First-principles data

r²SCAN+rVV10 run on (0001) slab in vacuum with 6 cation layers cleaved from bulk wurtzite AlN (space group P6_3mc), 2×2 periodicity, ion pairs adsorbed at 2 per 33 Å², OH⁻ on the positive side and H⁺ on the negative side (remark: not checked against measurements; unsure, as the film's gap is nearly or fully closed in r2SCAN+rVV10; includes the effect of the field from its faces' net charge; the bare film is only metastable) finished: formation energy per pair of surface charges from the clean film and H₂O (negative when energetically favoured) = -6.142 eV
ωB97X-D3(BJ) run on reactant-side complex (gas-phase ligand exchange, Ti(CH₃)₂I₂ + Al(CH₃)₃ → Ti(CH₃)₃I + Al(CH₃)₂I), singlet state finished: titanium–iodine distance for the bond that the reaction cleaves = 2.58 Å, titanium-iodine bond order from Mayer analysis for the bond that the reaction breaks = 1.00, aluminum–carbon distance for the bond that the reaction cleaves = 1.97 Å, aluminum-carbon bond order from Mayer analysis for the bond that the reaction breaks = 1.04, Ti–C distance (bond formed in the reaction) = 4.04 Å, Mayer bond index of the Ti-C bond that the reaction creates = 0.02
ωB97M-V//ωB97X-D3(BJ) run on gaseous PtCpMe2, name: (cyclopentadienyl)dimethylplatinum (remark: not checked against measurements) finished: electron affinity (adiabatic) = 1.61 eV
r²SCAN run on tetragonal N₅Ta₄ in I4/m, point defect Naᵢ finished: partial charge on sodium from Bader analysis = 0.82 e, magnetic moment on the Na atom = 0 μ_B, relaxation volume = 5.4 Å3, minimum Na-N distance = 2.21 Å